First-principles data

Calculations on rhombohedral Tl2PbMnBr6 (thallium lead manganese bromide) (R-3) with r²SCAN+U+rVV10 yield an avg. Bader vol. (Tl) of 34.4 Å3, an avg. Bader vol. (Pb) of 24.9 Å3, an avg. Bader vol. (Mn) of 12.1 Å3 and an avg. Bader vol. (Br) of 37.3 Å3.
With DFT (r2SCAN), we obtain for orthorhombic Nb-Fe-Ni compound NbFeNi (Imma) a d ln μ/d ln V of the magnetic moment μ of 1.56 and a bulk modulus −V(∂P/∂V) of 190 GPa.
Calculations on orthorhombic ordered Zr0.5Ti0.5Pd2 (Cmcm) with DFT (r2SCAN) yield a Zr 4d electron count per atom (filled states) of 2.9, a normalized first moment of the occupied Zr 4d projected density of states about E_F of -2.88 eV, a Ti 3d electron count per atom (filled states) of 2.7, a normalized first moment of the occupied Ti 3d projected density of states about E_F of -2.39 eV, a Pd 4d electron count per atom (filled states) of 9.2 and a normalized first moment of the occupied Pd 4d projected density of states about E_F of -3.72 eV.
With DFT (r2SCAN), we obtain for Ba3Y(BO3)3 (R-3) a C15 of 8.7 GPa.